DFT (PBEsol) gives AlBi₂LaO₆ (R3, No. 146) (under an applied pressure of 7.5 GPa) a unit-cell edge length a of 5.784 Å, a c of 13.67 Å, a density of 8.550 g/cm³, a mean nearest-neighbour distance of 2.038 Å and a mean distance between the Bi site and its first-shell neighbors of 2.344 Å.
DFT (r2SCAN) gives a sheet of InGe2SbS5 a unit-cell edge length a of 3.845 Å, a mean nearest-neighbour distance of 2.646 Å and a thickness between the outermost atoms of 12.44 Å.
DFT (PBEsol) predicts that InGa3O6 (Cm) has a unit-cell edge length a of 11.46 Å, a unit-cell parameter b of 3.175 Å, a c of 6.750 Å, a density of 5.986 g/cm³, a mean nearest-neighbour distance of 1.881 Å and a ∠(a, c) of the conventional cell of 108.5 °.
DFT (PBEsol) predicts that Li2Ga2Se3S (Cm) (+1% biaxial strain in the (001) plane) has a unit-cell edge length a of 13.52 Å, a unit-cell parameter b of 3.967 Å, a c of 6.730 Å, a density of 3.951 g/cm³, a mean nearest-neighbour distance of 2.353 Å and a minimum distance from Ga to its nearest neighbors of 2.275 Å.
PBE+D3(BJ) predicts that HfTe₂ (P3̄m1, No. 164) (-1% (0001) biaxial strain) has a unit-cell edge length a of 3.850 Å, a c of 6.599 Å, a density of 8.504 g/cm³, a mean nearest-neighbour distance of 2.866 Å, a minimum distance from Te to its nearest neighbors of 2.866 Å and a first-shell Te bond distance (max.) of 2.866 Å. In experiments on unstrained HfTe2 (1T, P-3m1), a = 3.95, c = 6.69 Å.
DFT (PBE) gives Sn₂Cu₂AgPd₃ (Pm, No. 6) (+1.6% (001) biaxial strain) a unit-cell edge length a of 5.100 Å, a unit-cell parameter b of 4.630 Å, a c of 5.621 Å, a density of 9.904 g/cm³, a mean nearest-neighbour distance of 2.741 Å and a first-shell Cu bond distance (max.) of 3.324 Å.
DFT (PBEsol) gives Ti₂ZrPb₃O₉ (Pmm2, No. 25) a unit-cell edge length a of 3.958 Å, a unit-cell parameter b of 11.77 Å, a c of 4.290 Å, a density of 7.915 g/cm³, a mean nearest-neighbour distance of 2.017 Å and a minimum distance from Ti to its nearest neighbors of 1.756 Å.
rev-vdW-DF2 gives ScGe2SbTe5 (P3m1) (-1% biaxial strain in the (0001) plane) a unit-cell edge length a of 4.172 Å, a c of 17.20 Å, a density of 6.085 g/cm³, a mean nearest-neighbour distance of 2.921 Å, a minimum distance from Sb to its nearest neighbors of 2.965 Å and a first-shell Sb bond distance (max.) of 3.258 Å.